Calculated properties

| crystal | space group | system | functional | remark | result |
|---|---|---|---|---|---|
| ScAg4 | No. 87 | r2SCAN structure | PBEsol + Boltzmann transport with a constant relaxation time | the same calculation in r2SCAN missed its lab check on Hall coefficients for a constant mean free path; a component's sign depends on the scattering that is assumed | low-field Hall coefficient R_0 for H ∥ a at T = 295 K 0.458 ×10⁻¹⁰ m³/C; 295 K low-field ordinary Hall coefficient (B along c, electrons negative, holes positive) -0.975 ×10⁻¹⁰ m³/C; direction-averaged ordinary low-field Hall coefficient R_H at 295 K (negative for electrons) -0.020 ×10⁻¹⁰ m³/C |
| LaPt2B | No. 180 | r2SCAN structure | r2SCAN + SOC + Boltzmann transport with a constant relaxation time | the same calculation in r2SCAN missed its lab check on Hall coefficients for a constant mean free path; a component's sign depends on the scattering that is assumed | low-field Hall coefficient R_0 for H ∥ a at T = 295 K -2.08 ×10⁻¹⁰ m³/C; 295 K low-field ordinary Hall coefficient (B along c, electrons negative, holes positive) -26.7 ×10⁻¹⁰ m³/C; direction-averaged ordinary low-field Hall coefficient R_H at 295 K (negative for electrons) -10.3 ×10⁻¹⁰ m³/C |
| YMg4Cu | No. 65 | r2SCAN structure, axes c < a < b | LAK + Boltzmann transport with a constant mean free path | the same calculation in r2SCAN missed its lab check; a component's sign depends on the scattering that is assumed; so anisotropic that a polycrystal's value can lie far from the mean | low-field Hall coefficient R_0 for H ∥ a at T = 295 K -0.560 ×10⁻¹⁰ m³/C; ordinary Hall coefficient R_0 at 295 K in a weak field parallel to b (negative for electron-like carriers) -0.106 ×10⁻¹⁰ m³/C; 295 K low-field ordinary Hall coefficient (B along c, electrons negative, holes positive) -2.52 ×10⁻¹⁰ m³/C; direction-averaged ordinary low-field Hall coefficient R_H at 295 K (negative for electrons) -1.06 ×10⁻¹⁰ m³/C |
| ZrCo3B2 | No. 166 | r2SCAN structure | LAK + Boltzmann transport with a constant mean free path | the same calculation in r2SCAN missed its lab check; so anisotropic that a polycrystal's value can lie far from the mean | low-field Hall coefficient R_0 for H ∥ a at T = 295 K 3.81 ×10⁻¹⁰ m³/C; 295 K low-field ordinary Hall coefficient (B along c, electrons negative, holes positive) -3.38 ×10⁻¹⁰ m³/C; direction-averaged ordinary low-field Hall coefficient R_H at 295 K (negative for electrons) 1.42 ×10⁻¹⁰ m³/C |